Compound & System & Functional & Distance dCM along the surface normal from the sheet's mid-plane to the centre of mass [Å] & Lateral COM distance from the defect centre [Å] & Angle between the line from the molecule's O to the mean of its H and the normal that points away from the sheet [degrees] & Bader charge q of the molecule [e] & Shortest interatomic distance between the molecule's hydrogen and the sheet's nitrogen [Å] & Shortest interatomic distance between the molecule's oxygen and the sheet's hydrogen [Å] \\
\hline
one H2O molecule on free-standing monolayer h-BN with a triangular nine-atom hole (six B and three N) whose 9 rim atoms each carry one H & in its well within the opening & r2SCAN+rVV10 & 0.94 & 0.76 & 62 & -0.02 & 2.11 & 2.37 \\